Calculated properties

| Crystal | Theory | Depth of the first electron [eV] | Optical depth of the first electron [eV] | Correlation energy U [eV] | Binding energy [eV] |
|---|---|---|---|---|---|
| three-coordinated O vacancy next to the Ti dopant in HfO$_{2}$ (Δμ(O) = −4 eV) | VASP (HSE06 single points, Freysoldt) | 2.26 | 3.38 | 0.222 | 0.456 |